Computed values

Formula & System & Functional & Remark & Result \\
\hline
Al(N(CH3)2) adsorbed on Al/Co-terminated CoAl(110) precovered with 14.3 Al per nm² & 0.91 nm² cell & r2SCAN+rVV10//rev-vdW-DF2 & the same calculation in rev-vdW-DF2 missed its lab check on clean surfaces; the slab's lower magnetic state isn't used & formation energy relative to Al(s), CH$_{4}$(g), NH$_{3}$(g) and H$_{2}$(g) 0.81 eV; adsorption energy penalty vs. the clean surface (positive = weaker binding) 0.69 eV \\
OH/Ir(111) precovered with hfac at a density of 1.9 nm⁻² & 1.61 nm² cell, hfac: hexafluoroacetylacetonate & r2SCAN+rVV10//rev-vdW-DF2 & the same calculation in rev-vdW-DF2 missed its lab check on clean surfaces; the layer rearranges into a higher form than its reference, and a lower one may exist & formation energy relative to H$_{2}$O(g) and H$_{2}$(g) -0.04 eV \\
molecular N$_{2}$ trapped interstitially in an amorphous In/Ga/Zn oxide, In:Ga:Zn = 1:1:2 & at a site beside a void where it rests at charge 0 as an N2 molecule, with N bonded to no metal, and N bonded to no metal, Fermi level at the conduction band minimum, against N2 gas & HSE06 & a learned potential made the glass; not checked against measurements; without dispersion; one site in one model & defect formation energy, q = 0 0.97 eV \\
O-site vacancy in amorphous quaternary In–Ga–Sn–O, In:Ga:Sn = 4:1:1 & mean over 4 sites with 3 In + 1 Sn around the O site, Fermi level at the conduction band minimum, against ½O2 & HSE06 & a learned potential made the glass; not checked against measurements & defect formation energy, q = +2 2.39 eV \\
a-In-Ga-Zn-O (In:Ga:Zn = 2:1:2) containing an O_i defect & at a site where it rests at charge 0 as a peroxide ion, with O bonded to Ga at 1.97 Å, In at 2.24 Å, and O bonded to Zn at 1.98 Å, Zn at 2.00 Å, Zn at 2.43 Å, Fermi level at the conduction band minimum, against ½O2 & HSE06 (relaxed in HSE06) & a learned potential made the glass; not checked against measurements, and a related check on crystals missed; one site in one model; includes a lasting rearrangement of the glass & defect formation energy, q = 0 0.80 eV; defect formation energy, q = -1 0.38 eV \\
cyclo[CH(CH$_{3}$)CH$_{2}$N(CH$_{3}$)$_{2}$SiHO]* on Ni(111) & - & RPBE//rev-vdW-DF2 & the same calculation in rev-vdW-DF2 missed its lab check & formation energy, gas references CH$_{4}$, NH$_{3}$, SiH$_{4}$, H$_{2}$O and H$_{2}$ 4.13 eV \\
interstitial H near the interfaces of HfO$_{2}$ on an interfacial SiO$_{2}$ layer on Si(110) & 1.2 Å into the Si from interface 1, the upper (110) face of Si against SiO2, bonded to 1 O at charge +1, bonded to 1 Si at charge -1, Fermi level at the VBM of Si, against H2 molecules & r2SCAN & one site in one model; its depth differs with its charge; not checked against measurements & formation energy (q = +1) 0.38 eV; formation energy (q = -1) 1.73 eV \\
CH3CH2O adsorbed on Rh(111) precovered with 1.9 acac per nm² & 1.57 nm² cell, acac: acetylacetonate & rev-vdW-DF2 & this method missed its lab check on clean surfaces & energy of formation from CH$_{4}$(g), H$_{2}$O(g) and H$_{2}$(g) 1.32 eV \\
Ti(CH3NCH2)(N(CH3)2)Cl2 adsorbed on Si/Ti-terminated Ti5Si3(0001) & - & RPBE//rev-vdW-DF2 & the same calculation in rev-vdW-DF2 missed its lab check; the program warned about an electronic state; some starts fell apart, so it may be short-lived & formation energy relative to Ti(s), CH$_{4}$(g), NH$_{3}$(g), HCl(g) and H$_{2}$(g) 0.13 eV \\
O vacancy near the interface of monoclinic ZrO$_{2}$(001) on amorphous SiO$_{2}$ & 2.6 Å into the monoclinic ZrO2 from interface 2, at a site bonded to 4 Zr, Fermi level at the VBM of monoclinic ZrO2, against O2 molecules & HSE06 & one site in one model; not checked against measurements & formation energy (q = +2) -1.63 eV; formation energy (q = +1) 2.16 eV; formation energy (q = 0) 6.12 eV \\
amorphous InGaZnO$_{4}$ containing an F_i defect & at a site where it rests at charge -1 as a fluoride ion, with F bonded to Ga at 1.94 Å, Zn at 2.00 Å, Fermi level at the conduction band minimum, against ½F2 & HISS & a learned potential made the glass; not checked against measurements; one site in one model; includes a lasting rearrangement of the glass & defect formation energy, q = -1 -3.84 eV \\
adsorbed atomic C on Si-terminated, (112)-oriented tetragonal WSi$_{2}$ predosed with F to a coverage of 4.8 × 10¹⁴ atoms/cm² & 1.24 nm² cell & r2SCAN+rVV10//rev-vdW-DF2 & the same calculation in rev-vdW-DF2 missed its lab check on clean surfaces; the surface itself rearranges & formation energy relative to CH$_{4}$(g) and H$_{2}$(g) 2.50 eV; adsorption energy penalty vs. the clean surface (positive = weaker binding) 0.14 eV \\
Al(CH3O)(CH3) adsorbed on Al-terminated D023-ZrAl3(110) & - & RPBE//rev-vdW-DF2 & the same calculation in rev-vdW-DF2 missed its lab check & formation energy relative to Al(s), CH$_{4}$(g), H$_{2}$O(g) and H$_{2}$(g) 0.23 eV \\
O vacancy in the vicinity of the a-HfO$_{2}$/a-La$_{2}$O$_{3}$ interface & 5.2 Å into the amorphous HfO2 from interface 2, at a site bonded to 3 Hf, Fermi level at the VBM of amorphous La2O3, against O2 molecules & HSE06 & one site in one model; not checked against measurements & formation energy (q = -1) 10.34 eV; formation energy (q = -2) 14.65 eV \\
Ge vacancy near the SiO$_{2}$/strained Si$_{0.5}$Ge$_{0.5}$(001) interface (in-plane lattice parameter of Si) & 4.9 Å into the Si0.5Ge0.5 from interface 1, at a site bonded to 2 Ge + 2 Si, Fermi level at the VBM of Si0.5Ge0.5, against Ge & HISS & one site in one model; the defect moves or rebonds away from this site; its rebonding leaves an atom further out short of a bond; not converged with the cell's size; not checked against measurements & formation energy (q = -2) 4.87 eV \\
interstitial hydrogen close to the interface of SiO$_{2}$ with the (11$\bar{2}$0) face of 4H-SiC & 2.2 Å into the amorphous SiO2 from interface 1, bonded to 1 O at charge +1, bonded to 1 O at charge -1, Fermi level at the VBM of 4H-SiC, against H2 molecules & HISS & one site in one model; the defect moves or rebonds away from this site; the H stays a proton, with its electrons on the stack's own atoms; not checked against measurements & formation energy (q = 0) -0.40 eV \\